According to r²SCAN+rVV10 with HSE06 band edges, monolayer GeH stacked on monolayer WSe2 (remark: this method failed a lab check: barrier for holes) has a hole barrier from the lower sheet into the upper of -0.124 eV. According to r²SCAN+rVV10 with HSE06 band edges, monolayer LaOI stacked on monolayer BiBrTe (remark: this method failed a lab check: barrier for holes) has a hole barrier from the lower sheet into the upper of 1.09 eV.